Computed values

Calculations on barium copper oxide (BaCu2O2) in I41/amd, no. 141 (under biaxial strain of -4.5% in the (100) plane) with DFT (PBE) yield a directionally averaged hole effective mass (harmonic mean) of 0.809 m₀ and a total energy per atom referenced to zero strain of 35.38 meV/atom.
Calculations on SnCdO2 in P4mm (on the lattice of SnZnO2) with PBEsol+D3 yield a directionally averaged hole effective mass (harmonic mean) of 0.803 m₀.